Calculated properties

PBE+D3(BJ) run on trigonal Ag7In3 (P3m1, No. 156), Sn_In center (site 3 of 3), 11.1% Sn finished: a-axis lattice constant = 3.008 angstrom, lattice constant c = 24.56 angstrom, ⟨d_NN⟩ (dopant site, 9-fold coordination) = 3.005 angstrom, relative variation of the volume per atom = 0.527 %
PBE+D3(BJ) run on trigonal CaPb3I8 (P-3m1, No. 164) finished: average electron effective mass = 0.43 m_0
GGA-PBE run on orthorhombic TiNbGe4 (F222, No. 22), (110) slab, 4.4 Å film finished: calculated band gap = 0.00 eV
PBE+D3 run on trigonal Sr2In2GaPb (P3m1, No. 156), neutral Ga_i center, 24-atom cell, from the pure elements (remark: doubtful: it includes the strain energy of another functional's geometry) finished: energy of formation = 0.01 eV
WC run on Bi2Sb2S3Te3, Ti substituting for Sb (6-fold site) in a sheet, 1 in 4 finished: maximum local spin moment = 0.577 μ_B
GGA-PBEsol run on SrAl2Si2 (P-3m1) finished: cell volume per atom = 22.2 A^3/atom
GGA-PBE run on cubic B4Sb3P (P-43m, No. 215) (remark: doubtful: it includes the strain energy of another functional's geometry) finished: mixing energy relative to BP and BSb in the F-43m structure = 91.41 meV/atom
DFT-LDA run on InGa3As4 (P-43m), neutral As interstitial, 32-atom cell (remark: doubtful: the moment doesn't fit the electron count, so bands are partly filled on this k-mesh) finished: net μ_spin per cell = 0.823 μ_B, maximum local spin moment = 0.255 μ_B
GGA-PBEsol run on BiSb3Se2Te4 (Cm) finished: a-axis lattice constant = 20.07 angstrom, b lattice parameter = 4.206 angstrom, lattice constant c = 7.275 angstrom, crystal density = 6.759 g/cc, mean nearest-neighbor separation = 2.952 angstrom, β angle of the conventional unit cell = 96.29 degrees
DFT-LDA run on TiNiAl2 (I4/mmm), (100) surface, 6.5 Å film finished: N(E) within ~0.2 eV of E_F = 1.151 states/eV per atom, degree of spin polarisation around E_F = 8.29 %, maximum local spin moment = 0.166 μ_B
SCC-DFTB (tight binding) run on Ag (Fm-3m), (001) surface, 8.3 Å film finished: N(E) within ~0.2 eV of E_F = 0.280 states/eV per atom
DFT-LDA run on orthorhombic CaMgCo4O8 (Amm2, No. 38) finished: Mg–neighbour distance averaged over the 8 closest atoms = 2.211 angstrom